At the r2SCAN level, the 24 Zn atoms in amorphous InGaZnO4 (a-InGaZnO4) (pristine, quenched model 8) (remark: not checked against measurements; a learned potential made the glass) shows a mean initial-state Zn 1s BE shift of the 19 atoms with 4 O nearest neighbors (vs. the overall Zn mean) of -0.02 eV and a mean initial-state Zn 1s BE shift of the 4 atoms with 5 O nearest neighbors (vs. the overall Zn mean) of -0.11 eV.
At the RPBE//rev-vdW-DF2 level, Ta(CH3NCH2)(N(CH3)2)4 adsorbed on Al-terminated Al3Ta(110) (remark: the same calculation in rev-vdW-DF2 missed its lab check) shows an energy of formation from Ta(s), CH4(g), NH3(g) and H2(g) of 12.39 eV.
At the LAK on r2SCAN geometries level, an O atom (bonded to 1 Ga and 2 Zn; 4.00 Å from the defect) at interstitial H (charge +1; as a hydroxyl; nearest metals Zn at 2.4 Å, Zn at 2.6 Å, Zn at 2.6 Å, Zn at 3.0 Å and Ga at 3.0 Å) in amorphous Ga-Zn oxide (Ga:Zn = 1:5) (remark: such values missed their lab check; a learned potential made the glass) shows a C_Q(¹⁷O) of 3.45 MHz.
According to optB88-vdW//rev-vdW-DF2, the bond scission of adsorbed CF4 that gives CF3* and F* on rhodium (211) (remark: not checked against measurements) has a reaction energy with each species adsorbed separately of -0.84 eV.
At the HSE06 ΔSCF on r2SCAN+rVV10 geometries level, a Cl atom (bonded to Hf, and to Al of the surface; Cl-Hf 2.59 Å, Cl-surface Al 2.27 Å; one of 2 alike) of intact adsorbed HfCl4 on clean (0001)-oriented α-Al2O3 surface (0.73 nm⁻² coverage) (remark: its lab check passed, but had no case like this; at best metastable, as a reacted form is lower) shows a Cl 2p3/2 binding energy (referenced to the vacuum level of the adsorbate-free surface, calibrated to one measured line) of 204.63 eV.
According to rev-vdW-DF2//r2SCAN+rVV10, the reaction Ge2H6(g) → GeH3* + GeH3* (dissociative adsorption) at the two atoms of one dimer (bare Si and bare Si) on otherwise Cl-saturated Si(001)(2×1) (surface cell area 2.36 nm²) (remark: not checked against measurements) has an adsorption energy before reaction (negative if bound) of -0.78 eV and a reaction energy relative to the separated reactants of -2.44 eV.
At the ωB97M-V//ωB97X-D3(BJ) level, gaseous Mo(C2H4)(CO)4⁺ (cation of: tetracarbonyl(ethylene)molybdenum) shows a multiplicity of the electronic ground state of 2.
At the HSE06-D3(BJ)//r2SCAN+rVV10 level, the reaction Hf* + 4 F* + 3 HCOOH(g) → Hf vacancy + HfF(HCOO)3(g) + 3 HF(g) at a top Hf atom (originally bonded to 5 F and 1 O) on amorphous HfO2 surface with an F coverage of 6.7 nm⁻² (surface unit cell of 1.19 nm²) (remark: r2SCAN+rVV10 missed its lab check on which materials etch; one patch of a glass that a learned potential made; the surface is metastable, as it has a lower form) shows a net reaction energy per atom removed of 4.46 eV.
According to r2SCAN with HSE06 band edges, arsenic at the fluorine position in cubic CaF2 (μi = μi(pure element) for every species) (remark: not checked against measurements) has a defect formation energy E^f for a mid-gap Fermi level of 9.86 eV and a thermodynamically stable charge state at EF = E_VBM + Eg/2 of 2 e.
According to HISS + transition-state theory with a kT/h prefactor, a Ga DB (As_2O back-bonded) near Al2O3/In0.5Ga0.5As(001) with cation termination (0.5 Å into the In0.5Ga0.5As from interface 2, the lower cation-terminated (001) face of In0.5Ga0.5As against Al2O3, total charge +1, reaction: Ga-H + H in a bond of the channel → bare Ga + H2) (remark: one path at one site in one model; the bonds that change differ from those named; not checked against measurements) has a log10 of the forward rate constant (s⁻¹) from the ZPE-corrected barrier at 125 °C of 1.1, a log10 of the forward rate constant (s⁻¹) from the ZPE-corrected barrier at 400 °C of 6.1, a log10 of the ZPE-corrected reverse rate constant in s⁻¹ at 125 °C of 0.9 and a log10 of the ZPE-corrected reverse rate constant in s⁻¹ at 400 °C of 6.0.
According to HSE06, monoclinic ZrO2, space group P21/c, with Si substituted on 3.12% of the cation sublattice (zero stress, one Zr31SiO64 special quasirandom structure (SQS)) has an εr^S (static, mean) of 18.8, a lowest principal static dielectric constant at constant strain of 16.0, an intermediate principal static dielectric constant at constant strain of 19.2 and a largest principal static relative permittivity ε^S of 21.1.
According to HSE06 (partly with r2SCAN force constants) + T-matrix and Boltzmann transport, ruthenium at the silicon position in zinc-blende GeSi (No. 216) (ordered structure, neutral charge state, defect concentration 1×10²⁰ cm⁻³) (remark: the same calculation in r2SCAN missed its lab check; from a small supercell, whose images affect the defect strongly; the real, disordered material conducts heat much less well) has an avg. phonon-defect relaxation rate 1/τ_def (f = 0.5 THz) of 0.014 ns⁻¹, an avg. phonon-defect relaxation rate 1/τ_def (f = 1 THz) of 0.29 ns⁻¹, an avg. phonon-defect relaxation rate 1/τ_def (f = 1.5 THz) of 2.6 ns⁻¹, an avg. phonon-defect relaxation rate 1/τ_def (f = 2 THz) of 50 ns⁻¹, an avg. phonon-defect relaxation rate 1/τ_def (f = 3 THz) of 71 ns⁻¹ and an avg. phonon-defect relaxation rate 1/τ_def (f = 4 THz) of 58 ns⁻¹.
According to HSE06, tetragonal (P42/nmc) ZrO2 co-doped with 3.12 at.% Ga and 3.12 at.% Ta (cation basis) (zero stress, one Zr30GaTaO64 special quasirandom structure (SQS)) (remark: the same calculation in r2SCAN+rVV10 missed its lab check; linear only in small fields) has an εr^S (static, mean) of 65.0, a lowest principal static dielectric constant at constant strain of 18.5, an intermediate principal static dielectric constant at constant strain of 82.4 and a largest principal static relative permittivity ε^S of 94.0.
According to B2GP-PLYP-D3(BJ)//ωB97X-D3(BJ), gaseous MoI (name: molybdenum monoiodide) (remark: not checked against measurements; includes a large, rough spin-orbit shift) has a vertical ionization potential of 7.86 eV and an adiabatic ionization energy of 7.76 eV.
According to PBE0-D3(BJ)//ωB97X-D3(BJ), gaseous WMe3 (name: trimethyltungsten) (remark: not checked against measurements; a ground state's spin is unsure) has an adiabatic ionization energy of 6.89 eV.
At the HSE06 level, a Si vacancy near the interface of SiO2 on Si(110) (6.7 Å into the Si from interface 1, at a site bonded to 4 Si) (remark: one site in one model; a nearby site is lower; a lower state of another sort isn't counted; this method missed its lab check; includes rebonding) shows a vertical trap level ET − EV(Si) for charge -1 → -2 of 1.38 eV, an ionic relaxation energy in charge state -2 after a vertical transition from charge state -1 of 0.46 eV, a vertical trap level ET − EV(Si) for charge -2 → -1 of 0.76 eV, an ionic relaxation energy in charge state -1 after a vertical transition from charge state -2 of 0.16 eV and a mass-weighted displacement ΔQ between charge states -1 and -2 of 7.4 amu^½ Å.
According to r2SCAN, oxygen vacancy near the a-Al2O3/a-InGaZn4O7 interface (within non-crystalline InGaZn4O7, 6.4 Å from interface no. 1) (remark: one site in one model; the glass itself may hold the carrier; a lower structure may be missing; the same calculation in HSE06 missed its lab check) has a +2/0 trap level above the valence band edge of amorphous InGaZn4O7 of 1.24 eV.
At the rev-vdW-DF2 level, the reaction cyclo[C(CH)CHCHCHCH]* → cyclo[CCHCHCHCH]* + CH* on Ni-terminated δ-Ni2Si(100) (axes b < a < c) (remark: not checked against measurements) shows a reaction energy with each species adsorbed separately of 0.91 eV.
At the HSE06 level, wurtzite Al0.75Sc0.25N with Ti on 12.5% of the cation sites and compensating vacancies on 4.17% of the cation sites (stress-free, one quasi-random Al28Sc12Ti6N48 cell, single domain) (remark: the same calculation in r2SCAN+rVV10 missed its lab check; uncertain, as one strain is very soft) shows a d31 piezoelectric coefficient of -16.2 pm/V and a d15 piezoelectric coefficient of -1.2 pm/V.
At the PBEsol at r2SCAN's lattice level, Si on C's site next to a vacancy of C in 4H-SiC (P63mc) (4H polytype, charge 0, C1 symmetry) shows a mean separation of the defect's silicon atom from 4 neighbouring silicon atoms of 2.197 Å.
At the ωB97M-V/SMD//B3LYP-D4 level, the bond-cleaving attack of HF, accompanied by H3PO4, on the Si–N bond of the Si3N4 cluster model Si(NH2)3-NH2 in water (with 3 extra water molecules treated explicitly, 1 mol L⁻¹ preassembled etchant, via an associative pathway) (remark: this method missed its lab check; in ωB97M-V/SMD it lies below a neighboring minimum, so is no barrier from that side) shows a G_rel of the 2nd TS (H transfer, 25 °C, reference: reactants at infinite separation) of -86.0 kJ mol⁻¹.
According to CCSD(T)//PBE0-D3(BJ), the gas-phase reaction Zr(NEt2)(OMe)3 → Zr(OMe)3 + NEt2 (remark: not checked against measurements) has a BDE_298 of 359.0 kJ mol⁻¹.
At the r2SCAN+rVV10 on rescaled rev-vdW-DF2 geometries level, a single Pd-for-Si substitution in the top atomic layer of the Si-terminated (112) facet of tetragonal-phase MoSi2 (remark: the same calculation in rev-vdW-DF2 missed its lab check on pure metals; metastable, as the impurity lies lower away from the site) shows a Pd_Si defect formation energy with chemical potentials from solid Pd and solid Si of 0.45 eV and an impurity segregation energy, E(this site) − E(same site type 4.4 Å deep) of -1.99 eV.
According to LAK on r2SCAN geometries, an In atom (bonded to 6 O at 2.11 to 2.37 Å) in amorphous InGaZnO_x (In/Ga/Zn molar ratio 3/1/1) (pristine, quenched model 3) (remark: such values missed their lab check, which had only other elements; a learned potential made the glass) has an indium-115 quadrupolar coupling C_Q of 210 MHz.
According to r2SCAN+rVV10 on r2SCAN geometries, an interstitial Mg atom in amorphous hydrogenated silicon carbonitride, a-SiCN:H, containing 39 at.% H (0 charge state, average over supercells) (remark: not checked against measurements; the glass is a bond-switching model; a lower path may be missing) has an Em for migration 10 Å away from the lowest-energy site of 2.77 eV.
According to RPBE//rev-vdW-DF2, the (001) surface of Rh2Si (Pnma) (outer planes as cut: Si/Rh/Rh/Si at depths of 0.0/0.7/1.5/2.1 Å, axes: 5.5 × 3.9 × 7.4 Å) (remark: not checked against measurements) has an electron work function of 4.65 eV.
According to CCSD(T)//ωB97X-D3(BJ), gaseous ReO2Me (name: methyldioxorhenium) (remark: not checked against measurements) has an adiabatic ionization energy of 8.94 eV, an EA_v of 1.36 eV, an adiabatic EA of 2.09 eV and an anion VDE of 2.36 eV.
According to ωB97M(2)//PBE0-D3(BJ), the gas-phase reaction Ru(PF3)3 → Ru(PF3)2 + PF3 (remark: this method missed its lab check; a ground state's spin is unsure) has a BDE_298 of 163.6 kJ mol⁻¹.
At the HSE06-D3(BJ)//r2SCAN+rVV10 level, the reaction Zr* + F* + CH3OH(g) → Zr(OCH3)* + HF(g) at the added Zr atom (originally bonded to 6 F) on β-ZrF4(100) slab with one ZrF4 unit added (surface unit cell of 1.54 nm²) (remark: not checked against measurements; a state may be metastable) shows a reaction energy of the ligand uptake step of 0.02 eV.
At the ωB97X-D3(BJ) level, the post-reaction complex for the gas-phase ligand metathesis IrF6 + Al(CH3)2Cl → IrClF5 + Al(CH3)2F (spin-3/2 state) shows a MBO(F–Cl) for the additional bond between reactants 1 and 2 of 0.13, an overall charge on the first reactant's atoms by Hirshfeld (stockholder) partitioning of -0.49 e and a spin density summed over the first reactant's atoms of 1.70.
At the r2SCAN+rVV10//rev-vdW-DF2 level, Co(CH3C(O)CHC(CH2)O)(acac) adsorbed on Co(0001) (acac: acetylacetonate) (remark: the same calculation in rev-vdW-DF2 missed its lab check; its magnetic state may differ from rev-vdW-DF2's) shows an energy of formation from Co(s), CH4(g), H2O(g) and H2(g) of 10.02 eV.
At the r2SCAN+rVV10//rev-vdW-DF2 level, CH on O-precovered Ru(0001) (3.9 O/nm²) (1.02 nm² surface supercell) (remark: the same calculation in rev-vdW-DF2 missed its lab check on clean surfaces) shows a formation energy referenced to gas-phase CH4 and H2 of 1.03 eV and a weakening of adsorption relative to the clean surface (positive if weaker) of 0.59 eV.